[ωB97M-V//ωB97X-D3(BJ)] gas-phase dissociative ionization e⁻ + CoCp(OH2) → CoCp⁺ + H2O + 2 e⁻ (remark: not checked against measurements): thermodynamic threshold energy at 0 K = 7.54 eV
[RPBE ΔSCF on r²SCAN+rVV10 geometries] Ru(0001)-(2×2) with 0.25 ML of O in hcp sites, Si atom (in ISi; bonded to I, and to O and Ru of the surface) of reacted SiI4 (split into ISi (on O and Ru) and 3 × I (on Ru)), surface coverage 0.99 nm⁻² (remark: its lab check passed, but had no case like this; other products may be lower): Si 2p3/2 core-level binding energy relative to EF (calibrated against one experimental peak) = 100.22 eV
[harmonic transition-state theory on r²SCAN+rVV10//rev-vdW-DF2] surface reaction chain-C6(ads) → CCCC(ads) + C2(ads) on Rh(211), chain-C6: a chain of bare carbon atoms (remark: the same calculation in rev-vdW-DF2 missed its lab check on barriers; the slab's lower magnetic state isn't used): log10 kf(200 °C) in s⁻¹ = 3.6, log10 kf(300 °C) in s⁻¹ = 5.4, log10 kf(400 °C) in s⁻¹ = 6.6, log10 of the backward rate constant in site⁻¹ s⁻¹ at 300 °C and unit coverages = -2.6
[DD-PBE0] oxygen vacancy in amorphous Ga–Zn–O (Ga:Zn = 5:1) (remark: a learned potential made the glass; not checked against measurements): standard deviation across samples of the thermodynamic (+2/0) transition level, each charge state at its most stable site = 0.15 eV
[ωB97M-V without VV10//ωB97X-D3(BJ)] gaseous POCl3, name: phosphoryl chloride: permanent dipole moment (PDM) = 2.55 D
[HSE06 + Boltzmann transport with a constant mean free path] B32 sodium thallide, geometry optimized at the r²SCAN level (remark: the same calculation in r2SCAN missed its lab check; the lattice has imaginary phonons at 295 K in one or more functionals): apparent carrier concentration from the magnitude of the mean Hall coefficient at 295 K = 0.796 ×10²² cm⁻³, μH/λ at 295 K (mean free path λ in nm) = 3.08 cm²/Vs
[B2GP-PLYP-D3(BJ)//ωB97X-D3(BJ)] F-atom loss on electron ionization of gaseous MoF₄ (products: MoF₃⁺ + F + 2 e⁻) (remark: not checked against measurements): thermodynamic threshold energy at 0 K = 14.01 eV
[B2GP-PLYP-D3(BJ)//ωB97X-D3(BJ)] the gas-phase dissociative ionization e⁻ + BH3(CO) → BH2(CO)⁺ + H + 2 e⁻ (remark: not checked against measurements): thermodynamic threshold energy at 0 K = 11.73 eV
[rev-vdW-DF2] AA-stacked bilayer MoS₂ (parallel, AbA AbA), layers pressed together at 0.5 GPa, registry given from bottom to top, anions as capital letters (remark: not checked against measurements; sensitive to the choice of valence shells): relative stacking enthalpy (AbA BcB set to zero) = 87.82 meV per unit cell, interlayer spacing d (between the facing atomic planes) = 3.562 Å
[LDA on r²SCAN+rVV10 geometries] a shorted capacitor of tetragonal (P4mm) BaTiO3 (001) between MoO2-ended SrMoO3(001) electrodes, 17 cation planes thick, ending in BaO, cubic perovskite SrMoO3 strained to fit the film, abrupt single-domain model (remark: the same calculation in r2SCAN+rVV10 missed its lab check; carriers spilled into the film in r2SCAN+rVV10, so barriers and fields reflect a pinned band edge, not the interface; includes any change in the interface's bonding): electron barrier change ΔΦn upon polarization switching (away from the electrode minus toward it) = 0.48 eV
[LDA on r²SCAN geometries] GaP (gallium phosphide) (F-43m), shear displacement of 1/2[1-10] across the (111) slip plane, shuffle-set slip, in-plane biaxial strain of −2% (negative = compressive) (remark: not checked against measurements): γus (normal relaxation only) = 1382 mJ/m²
[LAK with a full core hole on r²SCAN geometries] amorphous phase of In-Ga-Zn-O with 4:2:3 cation stoichiometry, O atom (neighbours Zn at 2.00 Å (which has 4 O), Zn at 2.04 Å (4 O), Zn at 2.05 Å (4 O), In at 2.11 Å (4 O)), pristine, quenched model 4, 1 eV broadening, energies calibrated against the measured ZnO peak (remark: not checked against measurements; a learned potential made the glass): O K-edge XAS peak cross-section (1st of 3 peaks) = 0.67 Mb, O K-edge XAS peak cross-section (peak 2 of 3) = 1.03 Mb, O K-edge absorption cross section at the 3rd of 3 peaks = 0.42 Mb
[r²SCAN molecular dynamics] initially bare monoclinic HfO2(-111), then modified (O replaced by 2 Cl: 0.8 per nm²), recoil ejection of Cl from the surface, kick along the outward normal to the Cl atom, which has 2 Cl-Hf bonds to the surface and lies 0.20 Å below the highest atom, 1.31 nm² cell at 0 K, one trajectory after a recoil of 6.731 eV (remark: the fragment may still share charge with the slab where its flight was stopped): normal kinetic energy of the Cl atom at 8.86 fs = 6.07 eV, normal kinetic energy of the Cl atom at 18.65 fs = 4.94 eV, normal kinetic energy of the Cl atom at 27.64 fs = 4.09 eV, normal kinetic energy of the Cl atom at 39.58 fs = 3.29 eV, normal kinetic energy of the Cl atom at 52.81 fs = 2.69 eV, normal kinetic energy of the Cl atom at 64.81 fs = 2.32 eV
[r²SCAN + T-matrix and Boltzmann transport] 2H-AlN, bismuth on the aluminum site, charge state +2, free-carrier scattering neglected, defect concentration 1 × 10²⁰ cm⁻³, directionally averaged (remark: this method missed its lab check on dopants that give free carriers; the defect's scattering is probably a little low): lattice thermal conductivity κL at 300 K including only the force-constant perturbation of the defect = 220 W/(m·K)
[rev-vdW-DF2//r²SCAN+rVV10] bare Co(0001), reaction [C5H14NSi]* + Ru(EtCp)2 → EtCp* + [C5H14NSi]Ru(EtCp)* (Ru(EtCp)2 = bis(ethylcyclopentadienyl)ruthenium) at a full inhibitor layer of (dimethylamino)trimethylsilane (bound by SiMe3(NMe2) → SiC5H14N* + ½ H2; 2.0 per nm²), 1.47 nm² cell (remark: not checked against measurements; a structure isn't fully relaxed; from a constrained structure, not a true saddle): transition-state energy relative to the separated reactants = 2.17 eV, activation energy from the adsorbed state = 2.96 eV
[optB88-vdW//r²SCAN+rVV10] amorphous Al₂O₃ with 7.2 OH/nm², reaction [C6H6N]* + MoCp2H2 → H* + [C6H6N]MoH(C5H5)2 (MoCp2H2 = bis(cyclopentadienyl)dihydridomolybdenum) at a full inhibitor layer of aniline (bound by aniline + OH* → C6H6N* + H2O; 4.5 per nm²), less one molecule per cell,, 1.11 nm² supercell (remark: not checked against measurements; one patch of a glass that a learned potential made; the slab has a lower form): reaction energy including product desorption, relative to the separated reactants = 1.64 eV
[CCSD(T)//ωB97X-D3(BJ)] gaseous CrI3, name: chromium triiodide (remark: not checked against measurements): adiabatic ionisation energy to the rearranged cation = 8.98 eV, EA (adiabatic) = 3.97 eV
[HSE06] single O₂ molecule in an interstitial position in amorphous InGaZnO₄ cooled from the melt at 270 K/ps, next to a void, where at charge 0 it settles as molecular O₂ in the triplet state, both O atoms lacking bonds to metal cations (remark: a learned potential made the glass; not checked against measurements, and a related check on crystals missed; one site in one model): charge-state transition level (0/2-) under the CBM = 0.64 eV, charge-state transition level (0/-) under the CBM = 1.00 eV, charge-state transition level (-/2-) under the CBM = 0.29 eV
[PBEsol ΔSCF on r²SCAN+rVV10 geometries] bare Si(100), with buckled dimers (p(2×2)), surface Si atom (bonded to 3 Si, and to Si of the adsorbate; 0.2 Å below the adsorbate-free surface's top heavy atom) beside reacted SiMe3(OH) (split into C3H9Si (on Si) and OH (on Si)), coverage 0.85 per nm² (remark: its lab check passed, but had no case like this; other products may be lower): EB(Si 2p3/2) (adsorbate-free surface E_vac = 0, calibrated to one experimental line) = 104.25 eV, XPS chemical shift of Si 2p3/2 from the substrate component = -0.09 eV
[r²SCAN+rVV10] freestanding 2H-phase WSe₂ monolayer with one Se atom replaced by N under 2% in-plane biaxial compression (remark: such values missed their lab check): charge-state transition level (+/0) referenced to the VBM = -0.37 eV, charge-state transition level (+/0) under the CBM = 2.14 eV, vacuum-referenced (+1/0) charge transition level = -5.63 eV, charge-state transition level (0/-) referenced to the VBM = 0.63 eV, charge-state transition level (0/-) under the CBM = 1.14 eV, vacuum-referenced (0/-1) charge transition level = -4.64 eV
[HISS] zincblende Si₀.₅Ge₀.₅ (F-43m), Hg at the Si position (HgSi), ordered alloy, total magnetic moment 3 μB for q = +1 and 2 μB for q = 0 (remark: the spin is unsure; such values missed their lab check): Eem^vert (e⁻ capture, initial q = +1) = 1.04 eV, Franck-Condon photoionization energy for electron release from charge 0 = 1.32 eV, E_abs for hole photoemission to the valence band from q = +1 (vertical) = 0.31 eV
[ωB97M-V//ωB97X-D3(BJ)] gas-phase dissociative electron attachment e⁻ + 1-C4F8 → CF2CFCF2 + CF3⁻, parent molecule: octafluoro-1-butene (remark: not checked against measurements): thermodynamic threshold energy at 0 K = 1.90 eV
[GGA-PBEsol] Gd-substituted polar orthorhombic HfO₂ with Gd on 12.5% of cation sites and 3.12% of the O sites vacant to compensate it, fully relaxed Hf₂₈Gd₄O₆₂ supercell, one special quasi-random structure (remark: not checked against measurements; 4f levels left out): calculated band-gap energy (counting any defect levels) = 3.80 eV
[HSEsol] ZnO (zinc oxide), complex of a Zn-site vacancy and a H interstitial defect (V(Zn)–Hᵢ), lowest-energy structure taken separately for each charge (remark: not checked against measurements): Ω_rel at q = 0 = 0.8 Å³, strain derivative of the formation energy in charge state 0 under tensile biaxial strain in the (001) plane = -8 meV/%, strain derivative of the defect formation energy for uniaxial stress along [100] (tensile strain positive), charge state 0, minimum over defect orientations = -13 meV/%, strain sensitivity of the defect formation energy under [100] uniaxial tensile stress, signed maximum over orientations (q = 0) = 6 meV/%
[optB86b-vdW] midpoint configuration between AbC AcB and AbC BaC in antiparallel-stacked bilayer PtS₂, biaxial strain of -4%, stacking sequence read from the bottom up, capital letters denote anions (remark: not checked against measurements; sensitive to the choice of valence shells): total energy relative to the AbC AcB stacking = 18.40 meV per unit cell, interlayer spacing d (between the facing atomic planes) = 3.080 Å
[ωB97M-V//ωB97X-D3(BJ)] the gas-phase dissociative electron attachment e⁻ + InCl(OH)2 → In(OH)2 + Cl⁻ (remark: not checked against measurements): thermodynamic threshold energy at 0 K = 0.20 eV
[HSE06] N on O's site in a stack of orthorhombic Hf0.5Zr0.5O2 between W(001) electrodes with 6.0 more O per nm², in Hf₀.₅Zr₀.₅O₂ (orthorhombic), d = 9.1 Å from the outer electrode plane at interface 2, bonded neighbors 2 Hf + 1 Zr, 7.5x10^13 cm^-2 (remark: one site in one model; not checked against measurements): defect formation energy, EF set by the metal electrode, μ from the total energies of the N₂ and O₂ molecules = 3.81 eV
[HISS] O-vacancy defect in a-In-Ga-Zn-O of metal composition In:Ga:Zn = 3:1:1 (atomic), site-averaged, Fermi level at the conduction band minimum (n-type limit), ½O₂ reference (remark: a learned potential made the glass; not checked against measurements; some of its traps are shallow in r2SCAN, and may ionise in a larger cell): formation energy in charge state 0 = 3.76 eV
[HSE06 on r²SCAN geometries] amorphous gallium-zinc oxide (2:1 Ga:Zn), O atom (bonded to 2 Ga and 1 Zn; 2.47 Å from the defect) at an O vacancy holding two H (charge +2; as one H on metal and a hydroxyl; the missing O was bonded to 3 Ga; nearest metals Ga at 1.6 Å, Ga at 2.0 Å, Ga at 2.7 Å, Ga at 3.4 Å and Ga at 3.4 Å) (remark: such values missed their lab check; a learned potential made the glass; includes a lasting rearrangement of the glass): C_Q (e²qQ/h) of ¹⁷O = 6.01 MHz
[PBE0-D3(BJ)/SMD//B3LYP-D4] splitting of the silicon model compound Si(OH)₃-SiH₃ at the Si-Si bond by the HF₂⁻ anion in water, no further explicit waters, etchant at 1 mol/L, associative path (remark: this method missed its lab check; B3LYP-D4 and ωB97M-V disagree, so the saddle may be misplaced; with so few waters the separated reactants lie too high, so the etchant seems too reactive): ΔG‡(25 °C, largest rise from reactants or any earlier minimum) = 50.7 kJ/mol, log10 of the pseudo-first-order Eyring rate constant per bond in s⁻¹ at 25 °C and 1 mol/L etchant = 3.9
[r²SCAN] Mg solute at the Σ9 (111)/(-1-15)[1-10] asymmetric tilt GB in fcc Cu, solute coverage of one atom per 1.00 nm² (remark: only its sign was checked against measurements): Rice-Wang strengthening energy per solute atom (positive = strengthening, negative = embrittling), solute in its most stable site on either fracture surface = -0.35 eV, ΔW_sep (solute at its lowest-energy fracture-surface site) = -0.06 J/m2
[PW6B95-D3(BJ)//ωB97X-D3(BJ)] gas-phase reaction SiCl(CH3)3 + Si(NH2)(OSiH3)3 → Si(CH3)3(NHSi(OSiH3)3) + HCl, second reactant: a molecular model of an amino group on oxide; surface modeled: silicon oxynitride (remark: not checked against measurements): ΔH_rxn at 298 K = 34.3 kJ/mol